Simulation summary

[HSE] interstitial H near the interface of Si4O5N2 on Si(001), 0.0 Å into the amorphous Si4O5N2 from interface 1, bonded to 1 Si at charge +1, bonded to 1 Si at charge -1, Fermi level at the VBM of Si, against H2 molecules (remark: one site in one model; includes a wider rearrangement of the stack; not converged with the cell's size; not checked against measurements): E_f (q = -1) = 0.90 eV
[DD-PBE0] interstitial H at the Σ3 (111)[1-10] symmetric tilt grain boundary in diamond-cubic Si, charge 0, one solute atom per 1.16 nm² (remark: not checked against measurements): segregation energy at the most stable site, relative to an interstitial site in bulk Si (negative = favorable segregation) = -0.04 eV
[ωB97X-D3(BJ)] reaction of Al(CH3)F2 with HF to form AlF3 and CH4 in the gas phase: Al–C bond distance (reacting bond, first reactant) = 1.92 Å, Mayer bond order (MBO) of the reactive Al–C bond in the first reactant = 1.13, Al partial charge in the first reactant (Hirshfeld scheme) = 0.73 e, R_H–F (reacting bond in reactant 2) = 0.93 Å, Mayer bond index for the H-F bond that reacts in the second reactant = 0.97
[HSE06 at r2SCAN's lattice] aluminum nitride AlN, Si_Al-S_N associate, charge +1, Cs symmetry, atom: the defect's Si, with 3 N and 1 S as neighbours: highest single-atom vibrational wavenumber with all other atoms frozen = 560 cm-1
[HSE] monoclinic O2Zr, F_O-Cl_O associate, charge -1, spin 1/2, on the O site with 3 Zr at a mean 2.09 Å and the O site with 3 Zr at a mean 2.09 Å, about C1 symmetry, nucleus: Zr with 7 O at 2.06 to 2.29 Å, 3.26 Å from the atom with the most spin (remark: hardly checked against measurements for such a metal; this charge is never the stable one; the orbital term is left out, and may be large; the isotropic part lacks core polarization): axial hyperfine parameter b of ⁹¹Zr (defined by A∥ = a + 2b) = -2.23 MHz
[r2SCAN on r2SCAN+rVV10 geometries] 2H-phase MoTe2 (P63/mmc) with 1.56% As-for-Te substitution (dopant concentration 4.1×10²⁰ cm⁻³), layered bulk, neutral dopants in a periodic supercell, undoped r2SCAN+rVV10 lattice parameters, without SOC (remark: not checked against measurements): E_VBM − E_F (pristine host, rigid bands, equal hole concentration) = 0.121 eV, D(E_F) for rigid bands of the pure host at matched hole density = 7.3e+21 per eV per cm³
[r²SCAN] zircon-type O4SiZr, V_Si-F_O associate, most stable configuration of each charge state (remark: not checked against measurements): minimum principal component of the elastic dipole tensor, charge state -3, Fermi level at the valence band maximum (positive for expansion) = 10.3 eV, median eigenvalue of P_ij for q = -3 and E_F = E_v (positive = lattice expansion) = 12.5 eV, largest principal value of the elastic dipole tensor in charge state -3 with the Fermi level at the VBM (positive for lattice expansion) = 20.2 eV
[LAK on r2SCAN geometries] non-crystalline Ga-Zn oxide of metal composition Ga:Zn = 5:1, Ga atom (bonded to 4 O; to 5 O without the defect; 1.65 Å from the defect) at an O vacancy (charge 0; the missing O was bonded to 3 Ga; nearest metals Ga at 1.6 Å, Ga at 1.7 Å, Ga at 2.1 Å, Zn at 2.8 Å and Ga at 3.0 Å) (remark: such values missed their lab check; a learned potential made the glass): ⁷¹Ga C_Q = 22.3 MHz
[a mean-field microkinetic model on r2SCAN+rVV10//rev-vdW-DF2 (worse than guessing on published processes)] thermal ALD of Ir on Ir(100) from Ir(CH2CHCH2)(CO)3, then O3, then H2, doses: 10 Pa for 2 s then 100 Pa for 10 s then 100 Pa for 10 s, with 5 s purges (remark: this model missed its lab check; the precursor already loosens a ligand as it lands; the model has no sink for the precursor's carbon, so any that stays limits growth; unlimited, CVD-like growth from an endless supply of gas, with solid C favoured): net per-cycle Ir growth at 400 °C = 45 atoms/nm²
[r²SCAN] ZnTe (F-43m) with Cl on 1.56% of the Te sites (2.8×10²⁰ cm⁻³), periodic array of neutral dopants, at the undoped r2SCAN+rVV10 lattice (remark: not checked against measurements): spin–orbit coupling (SOC) contribution to the Fermi level position above the conduction band bottom for rigid-band filling of the pure host to the same electron density = -0.003 eV
[optB88-vdW//rev-vdW-DF2] OOH adsorbed on Mo(110) with a precoverage of 3.6 PF3 nm⁻², surface cell area 1.12 nm² (remark: the same calculation in rev-vdW-DF2 missed its lab check on clean surfaces; only a state on top of the layer, and a chemisorbed one may have been missed): formation energy relative to H2O(g) and H2(g) = 4.61 eV
[r2SCAN+rVV10] hydroxylated monoclinic HfO2(-111), with 2.3 terminal OH and 2.3 bridging OH per nm², etch step HF(g) → F (on 1 Hf) + H (on 1 O), with the surface's H-O formed, and O-H parted (HF splitting its H-F bond, starting over Hf and O), 1.31 nm² cell (remark: not checked against measurements; no saddle was found): activation barrier relative to the initial state = 0.00 eV
[r2SCAN-D4/SMD//B3LYP-D4] cleavage of the Si-O bond of Si(CH3)2-O by HF in aqueous solution, ring Si(CH3)2O(SiH2O) (cluster model of a low-k organosilicate), 3 extra explicit H2O, [etchant] = 1 M, associative pathway (remark: this method missed its lab check; a structure keeps a stray imaginary mode): Δ‡G at 25 °C (greatest increase from the reactants or any preceding local minimum) = 32.6 kJ mol⁻¹, per-bond log10 TST rate (rate in s⁻¹) for 1 M etchant at T = 25 °C = 7.1
[r²SCAN] substitutional Mg on the Ta site in amorphous Ta75Si25, averaged over sites (remark: not checked against measurements; a learned potential made the glass): substitutional formation energy referenced to bulk Mg and bulk Ta = 1.11 eV
[HSE06-D3(BJ)//r2SCAN+rVV10] α-cristobalite SiO2(101) with a single-silanol density of 4.9 nm⁻², reaction O-H* + Al(iBu)3 → O-Al(iBu)2* + isobutane (first ligand exchange), 1.63 nm² supercell (remark: r2SCAN+rVV10 missed its lab check on barriers): activation energy from the adsorbed state = 0.52 eV, energy of the activated complex with the isolated reactants taken as zero = -0.96 eV, reverse activation barrier E_a,r with respect to the adsorbed products = 1.99 eV, maximum rise in energy from any state to a later one on the full reaction and desorption profile = 0.52 eV
[r²SCAN] α-Al2O3, N_O-Mg_Al associate, C1 geometry, q = +1: nitrogen–oxygen bond distance in the defect center = 1.454 Å, interatomic distance d_Mg–O from the defect Mg, averaged over 2 adjacent O atoms = 1.887 Å, net integrated spin magnetization = 1 μ_B
[GGA-PBEsol] Ru-for-Ni substitution at the coincidence-site-lattice interface of NiAl(110) with O-terminated α-quartz SiO2(0001), 1 solute per 1.74 nm², 15:8 surface unit cell match, twist angle 30°, SiO2 strain 2.9% and 0.8% (remark: not checked against measurements; an idealized interface, with no sites tried inside the SiO2; the partner has distorted): ΔE_seg for the lowest-energy segregation site, bulk NiAl substitutional reference (negative = attractive) = -0.13 eV
[optB88-vdW//rev-vdW-DF2] the reaction SiH3Cl* → SiH2Cl* + H* on Si-terminated NiSi2(111) precovered with 15.6 Ni per nm², 1.15 nm² cell (remark: the same calculation in rev-vdW-DF2 missed its lab check on clean surfaces' barriers): energy barrier for the surface reaction from the adsorbed initial state = 0.16 eV, transition-state energy relative to the separately adsorbed products = 0.05 eV, TS energy vs. gas-phase reactant = -1.44 eV
[DD-PBE0 on HSE06 geometries] zinc-blende SiGe (space group F-43m), Zn on Si's site, an ordered alloy, charge -1, spin 1/2, about Cs symmetry, nucleus: Ge with 3 Si at 2.38 to 2.41 Å and 1 Zn at 2.39 Å, 3.93 Å from the atom with the most spin, mean of 2 alike (remark: probably depends on the cell's size): spin density integrated over the atom's Voronoi cell = 0.026 electrons
[LAK on r2SCAN geometries] non-crystalline Ga-Zn oxide of metal composition Ga:Zn = 1:5, Zn atom (bonded to 4 O; 3.26 Å from the defect) at an O vacancy (charge 0; the missing O was bonded to 4 Zn; nearest metals Zn at 1.5 Å, Zn at 1.8 Å, Zn at 1.9 Å, Zn at 2.5 Å and Zn at 3.3 Å) (remark: such values missed their lab check; a learned potential made the glass): C_Q(⁶⁷Zn) = -21.4 MHz
[r²SCAN] Ru2Al3 (space group I4/mmm), free-standing 1.09 nm diameter [110] nanowire, 30 atoms per repeat, as Al18Ru12 (remark: magnetic here, unlike the bulk, perhaps spuriously): mean change in bond length after relaxation, relative to the as-cut structure = -1.1 %, greatest width of the nanowire between atomic centres = 10.3 Å
[DFT-LDA] perovskite CaTiO3 with 2 Ca replaced by Nd and 2 Ti by Al in a supercell of 8 formula units, one stress-free SQS supercell, Pm symmetry, a_pc ≤ b_pc ≤ c_pc (remark: not checked against measurements; the perovskite cell's tilts and polarity may come from its cation order; the cell is polar, so this may be a frozen ferroelectric's response; includes local shifts around the defects): point-charge polarization with formal ionic charges = 2.5 μC cm⁻²
[RPBE on rescaled r2SCAN geometries] cubic Ag (space group Fm-3m), Cl_i, most favorable position, Cl 6-fold coordinated by Ag, with respect to Cl in gaseous Cl2 (remark: not checked against measurements): solution energy without ZPE correction = 2.12 eV, solution energy with zero-point vibrational energy (ZPVE) evaluated at the r2SCAN level = 2.15 eV
[LC-ωPBE-D3(BJ)/SMD//B3LYP-D4 with no outer waters] the aqueous conversion of [Hf(C2H2O3)(H2O)6]²⁺ (dodecahedral, singlet, ligand bound by 1 alcohol O and 1 carboxyl O) to [Hf(C2H3O3)(OH)(H2O)4]²⁺ (pentagonal bipyramidal, singlet, ligand bound by 1 alcohol OH and 1 carboxyl O, protonated at coordinated alcohol O), balanced by liquid water; ligand, in any protonation state: glycolate (remark: not checked against measurements): standard Gibbs energy change at 25 °C = -9.9 kJ mol⁻¹